DFT results

Formula, Case, Functional, Remark, Result
Si–Ge oxidation by H2SO5(aq) in SiGe modeled as the Si(GeH3)(OH)2-GeH3 cluster, "concerted oxidation pathway, 3 extra explicit waters, 1 mol L⁻¹ pre-associated etchant", ωB97M-V/C-PCM//B3LYP-D4, this method missed its lab check, "relative Gibbs energy of the pre-reactive complex (25 °C, separated reactants as zero) 11.6 kJ mol⁻¹; product-complex free energy at 25 °C, referenced to the free reactants -467.1 kJ mol⁻¹"
HF attack on cluster-modeled low-k organosilicate (SiF3-CH3) in water with Si-C bond rupture, "1 M etchant, 4 more waters treated explicitly, associative channel", PBE0-D3(BJ)/SMD//B3LYP-D4, this method missed its lab check, "relative Gibbs energy of the pre-reactive complex (25 °C, separated reactants as zero) 32.4 kJ mol⁻¹; Gibbs free energy of the first transition state (Si-F bond formation and H transfer) relative to the separated reactants at 25 °C 44.2 kJ mol⁻¹; relative Gibbs energy of the intermediate adduct (25 °C, separated reactants taken as zero) 25.7 kJ mol⁻¹; Gibbs energy of the second transition state relative to the separated reactants (Si-O forms, Si-C breaks and 2 H transfers, 25 °C) 141.3 kJ/mol; product-complex free energy at 25 °C, referenced to the free reactants -69.5 kJ mol⁻¹"
Si–C bond cleavage in the SiC or SiCO cluster model Si(OH)3-CH(SiH3)2 by HF2⁻ in aqueous solution, "1 M etchant, 3 more waters treated explicitly, associative channel", r2SCAN-D4/SMD//B3LYP-D4, this method missed its lab check, "relative Gibbs energy of the pre-reactive complex (25 °C, separated reactants as zero) 1.3 kJ mol⁻¹; ΔG of TS1 for Si-F bond formation at 25 °C with respect to the separate reactants 50.6 kJ mol⁻¹; relative Gibbs energy of the intermediate adduct (25 °C, separated reactants taken as zero) 29.5 kJ mol⁻¹; Gibbs free energy of TS2 (Si–C bond cleavage with H transfer) relative to the separated reactants at 25 °C 104.1 kJ mol⁻¹; product-complex free energy at 25 °C, referenced to the free reactants -89.7 kJ mol⁻¹"
Sn-O bond breaking by H2O in the water-solvated Sn(OH)2F-OSn(OH)3 cluster model of SnO2, "hydrolysis in pure water, 3 additional explicit water molecules", r2SCAN-D4/SMD//B3LYP-D4, "this method missed its lab check; includes the metal's uptake of water; the metal may hold too few waters; forms with a further bridge, which can be much lower, were left out", "relative Gibbs energy of the pre-reactive complex (25 °C, separated reactants as zero) -120.8 kJ mol⁻¹; free energy change from the separate reactants to the Sn-O bond-breaking transition state at 25 °C -75.8 kJ mol⁻¹; product-complex free energy at 25 °C, referenced to the free reactants -91.1 kJ mol⁻¹"
"breaking of the Hf-O bond in a cluster model of HfO2, Hf(OH)2F-OHf(OH)3, on reaction with HCl in the aqueous phase", "3 more waters included explicitly, 1 mol dm⁻³ etchant with its components already associated, metal first takes up the new ligand", ωB97M-V/SMD//B3LYP-D4, "this method missed its lab check; includes the metal's uptake of water; the metal may hold too few waters; forms with a further bridge, which can be much lower, were left out", "relative Gibbs energy of the pre-reactive complex (25 °C, separated reactants as zero) -126.1 kJ mol⁻¹; ΔG of TS1 for Hf-Cl bond formation at 25 °C with respect to the separate reactants -112.7 kJ mol⁻¹; ΔG of the intermediate vs. separated reactants (bond intact, new ligand other than H2O on the metal, 25 °C) -157.4 kJ mol⁻¹; ΔG of TS2 vs. separated reactants (Hf–O cleavage, 25 °C) -100.1 kJ mol⁻¹; product-complex free energy at 25 °C, referenced to the free reactants -106.1 kJ mol⁻¹"
aqueous-phase scission of the gallium–nitrogen bond in Ga(OH)2(H2O)-NHGa(OH)2(H2O) (a molecular model for GaN) by the F⁻ ion, "plus 3 explicit H2O, etchant conc. 1 M, route beginning with attachment of the incoming group to the metal", LC-ωPBE-D3(BJ)/SMD//B3LYP-D4, "this method missed its lab check; includes the metal's uptake of water; the metal may hold too few waters; forms with a further bridge, which can be much lower, were left out", "relative Gibbs energy of the pre-reactive complex (25 °C, separated reactants as zero) 6.0 kJ mol⁻¹; ΔG of TS1 for Ga-F bond formation at 25 °C with respect to the separate reactants 35.8 kJ mol⁻¹; ΔG of the intermediate vs. separated reactants (bond intact, new ligand other than H2O on the metal, 25 °C) -7.0 kJ mol⁻¹; ΔG of TS2 vs. separated reactants (Ga–N cleavage, 25 °C) 48.9 kJ mol⁻¹; product-complex free energy at 25 °C, referenced to the free reactants -16.0 kJ mol⁻¹"
Ge–Si bond oxidation in GeH2(SiH3)-SiH3 (SiGe model cluster) by aqueous HO2⁻, "1 further explicit water, etchant at 1 mol/L, multistep oxidation", DLPNO-CCSD(T)/CBS//B3LYP-D4 plus ωB97M-V/SMD solvation, "this method missed its lab check; with so few waters the separated reactants lie too high, so the etchant seems too reactive", "relative Gibbs energy of the pre-reactive complex (25 °C, separated reactants as zero) 27.2 kJ mol⁻¹; ΔG of TS1 for Si-O bond formation at 25 °C with respect to the separate reactants 32.0 kJ mol⁻¹; free energy of the intermediate before bond cleavage with respect to the isolated reactants at 25 °C -1.7 kJ mol⁻¹; Gibbs energy of the second transition state relative to the separated reactants (Ge-O forms, Ge-Si breaks and O-O breaks, 25 °C) 21.2 kJ/mol; product-complex free energy at 25 °C, referenced to the free reactants -422.6 kJ mol⁻¹"
the aqueous cleavage of the Y-O bond of Y(OH)2(H2O)-OSi(OH)3 (a cluster model of a silicate of Y) by HF with H3O⁺, "3 further explicit waters, etchant at 1 mol/L, its parts already together, a path on which the metal first binds the new group", r2SCAN-D4/SMD//B3LYP-D4, "this method missed its lab check; includes the metal's uptake of water; the metal may hold too few waters; forms with a further bridge, which can be much lower, were left out", "relative Gibbs energy of the pre-reactive complex (25 °C, separated reactants as zero) -131.4 kJ mol⁻¹; ΔG of TS1 for Y-F bond formation at 25 °C with respect to the separate reactants -119.7 kJ mol⁻¹; Gibbs energy change at 25 °C from the separated reactants to the first intermediate (bond uncleaved, metal bearing a new group other than water) -168.4 kJ mol⁻¹; free energy of intermediate 2, with the bond unbroken and a new non-aqua ligand on the metal centre, relative to the isolated reactants at 25 °C -122.5 kJ mol⁻¹; product-complex free energy at 25 °C, referenced to the free reactants -126.6 kJ mol⁻¹"
HF2⁻-induced Si–H bond rupture in SiH(SiH3)2-H (a molecular model of silicon) in aqueous media, "1 further explicit water, etchant at 1 mol/L, associative path", ωB97M-V/C-PCM//B3LYP-D4, "this method missed its lab check; with so few waters the separated reactants lie too high, so the etchant seems too reactive", "relative Gibbs energy of the pre-reactive complex (25 °C, separated reactants as zero) 37.7 kJ mol⁻¹; ΔG of TS1 for Si-F bond formation at 25 °C with respect to the separate reactants 64.7 kJ mol⁻¹; relative Gibbs energy of the intermediate adduct (25 °C, separated reactants taken as zero) 58.9 kJ mol⁻¹; Gibbs energy of the second transition state relative to the separated reactants (Si-F forms, Si-H breaks and H transfer, 25 °C) 87.1 kJ/mol; product-complex free energy at 25 °C, referenced to the free reactants -48.5 kJ mol⁻¹"
HF2⁻-mediated Ge–Si bond scission in the SiGe model cluster GeF3-SiH3 in water, "1 M etchant, 3 more waters treated explicitly, associative channel", PBE0-D3(BJ)/SMD//B3LYP-D4, this method missed its lab check, "relative Gibbs energy of the pre-reactive complex (25 °C, separated reactants as zero) 31.1 kJ mol⁻¹; G(first intermediate, adduct) − G(separated reactants) at 25 °C -3.9 kJ mol⁻¹; ΔG(TS2, Ge–F formation + H transfer) vs. separated reactants at 25 °C 10.4 kJ mol⁻¹; G_rel of intermediate 2 (adduct, 25 °C, reference: reactants at infinite separation) 8.2 kJ mol⁻¹; TS3 free energy vs. free reactants (H transfer with Ge-Si bond rupture, 25 °C) 133.1 kJ mol⁻¹; product-complex free energy at 25 °C, referenced to the free reactants -28.7 kJ mol⁻¹"
aqueous cleavage of the Si-O bond of Si(OH)2-O in the ring Si(OH)2O(SiH2O)3 (a cluster model of SiO2) by HF, "1 M etchant, 3 more waters treated explicitly, associative channel", ωB97M-V/SMD//B3LYP-D4, this method missed its lab check, "relative Gibbs energy of the pre-reactive complex (25 °C, separated reactants as zero) 24.3 kJ mol⁻¹; first transition-state Gibbs energy referenced to infinitely separated reactants (silicon–fluorine bond formation and 2 hydrogen transfers, 25 °C) 55.4 kJ mol⁻¹; G(first intermediate, adduct) − G(separated reactants) at 25 °C 37.6 kJ mol⁻¹; free energy of the hydrogen-transfer transition state TS2 with respect to the isolated reactants at 25 °C 43.5 kJ mol⁻¹; G_rel of intermediate 2 (adduct, 25 °C, reference: reactants at infinite separation) 43.0 kJ mol⁻¹; TS3 free energy vs. free reactants (Si-O bond rupture, 25 °C) 43.8 kJ mol⁻¹"
rupture of the silicon–silicon bond in a Si(SiH3)2(OH)-SiH3 cluster representing silicon by HF together with H3O⁺ in aqueous medium, "associative mechanism, 3 additional explicit waters, preformed etchant complex at 1 mol/L", LC-ωPBE-D3(BJ)/SMD//B3LYP-D4, this method missed its lab check, "relative Gibbs energy of the pre-reactive complex (25 °C, separated reactants as zero) 25.5 kJ mol⁻¹; first transition-state Gibbs energy referenced to infinitely separated reactants (silicon–fluorine bond formation and 3 hydrogen transfers, 25 °C) 87.1 kJ mol⁻¹; relative Gibbs energy of the intermediate adduct (25 °C, separated reactants taken as zero) 89.7 kJ mol⁻¹; Gibbs free energy change from the separate reactants to transition state 2 (Si–Si bond rupture with 2 H transfers) at 25 °C 141.4 kJ mol⁻¹"
"aqueous cleavage of the Si-O bond of SiH-O at a corner of the cage Si4O6, whose other corners bear H (a cluster model of hydrogen silsesquioxane) by F⁻", "1 M etchant, 3 more waters treated explicitly, associative channel", PBE0-D3(BJ)/SMD//B3LYP-D4, this method missed its lab check, "relative Gibbs energy of the pre-reactive complex (25 °C, separated reactants as zero) 40.6 kJ mol⁻¹; relative Gibbs energy of the intermediate adduct (25 °C, separated reactants taken as zero) -0.3 kJ mol⁻¹; ΔG of TS2 vs. separated reactants (Si–O cleavage, 25 °C) 4.6 kJ mol⁻¹; product-complex free energy at 25 °C, referenced to the free reactants -56.6 kJ mol⁻¹"
the aqueous cleavage of the Si-N bond of Si(NH2)3-NHSiH3 (a cluster model of silicon nitride) by water (helped by acetic acid), "3 further explicit waters, etchant at 1 mol/L, associative path", ωB97M-V/SMD//B3LYP-D4, this method missed its lab check, "relative Gibbs energy of the pre-reactive complex (25 °C, separated reactants as zero) 1.6 kJ mol⁻¹; ΔG of TS1 for Si-O bond formation at 25 °C with respect to the separate reactants 25.3 kJ mol⁻¹; G(first intermediate, adduct) − G(separated reactants) at 25 °C 1.1 kJ mol⁻¹; G_rel of intermediate 2 (adduct, 25 °C, reference: reactants at infinite separation) -6.4 kJ mol⁻¹; Gibbs free energy change at 25 °C from the isolated reactants to the third transition state (transfer of hydrogen) 11.2 kJ mol⁻¹; Gibbs energy of the third reaction intermediate (adduct) minus the summed Gibbs energies of the individual reactants at 25 °C -26.8 kJ mol⁻¹"
the aqueous cleavage of the B-O bond of B(OH)2-OSi(OH)3 (a cluster model of borosilicate glass) by NH2OH (by its O), "3 further explicit waters, etchant at 1 mol/L, associative path", ωB97M-V/C-PCM//B3LYP-D4, this method missed its lab check, "relative Gibbs energy of the pre-reactive complex (25 °C, separated reactants as zero) 17.3 kJ mol⁻¹; ΔG of TS1 for B-O bond formation at 25 °C with respect to the separate reactants 41.5 kJ mol⁻¹; G(first intermediate, adduct) − G(separated reactants) at 25 °C 5.0 kJ mol⁻¹; free energy of the hydrogen-transfer transition state TS2 with respect to the isolated reactants at 25 °C 61.1 kJ mol⁻¹; G_rel of intermediate 2 (adduct, 25 °C, reference: reactants at infinite separation) 60.3 kJ mol⁻¹; TS3 free energy vs. free reactants (B-O bond rupture, 25 °C) 58.3 kJ mol⁻¹"
"breaking of the Si-O bond in a cluster model of SiO2, SiF3-OSi(OH)3, on reaction with HF in the aqueous phase", "1 M etchant, 3 more waters treated explicitly, associative channel", LC-ωPBE-D3(BJ)/SMD//B3LYP-D4, this method missed its lab check, "relative Gibbs energy of the pre-reactive complex (25 °C, separated reactants as zero) 20.1 kJ mol⁻¹; Gibbs free energy of the first transition state (Si-F bond formation and H transfer) relative to the separated reactants at 25 °C 27.0 kJ mol⁻¹; G(first intermediate, adduct) − G(separated reactants) at 25 °C -7.6 kJ mol⁻¹; ΔG(TS2, Si–O formation + H transfer) vs. separated reactants at 25 °C 23.8 kJ mol⁻¹; G_rel of intermediate 2 (adduct, 25 °C, reference: reactants at infinite separation) 16.3 kJ mol⁻¹; Gibbs energy of the third reaction intermediate (adduct) minus the summed Gibbs energies of the individual reactants at 25 °C -4.1 kJ mol⁻¹"